r2SCAN+rVV10 predicts that the etch step *RuF2 + *F → RuF3(g) (the Ru is an adatom, and takes F from the terrace) on RuAl(110) with 4.0 F per nm² on its terrace (1.00 nm² cell) (remark: not checked against measurements; its electronic state is in doubt; r2SCAN+rVV10's magnetism here may be an artefact) has a reaction energy with the adsorbed products as the final state of 0.93 eV.
rev-vdW-DF2 gives the reaction Si2H6* → 2 SiH3* on Rh(111) precovered with 1.3 hfac per nm² (1.57 nm² cell, hfac: hexafluoroacetylacetonate) (remark: not checked against measurements; it may split as it lands) a reaction energy with each species adsorbed separately of -4.70 eV.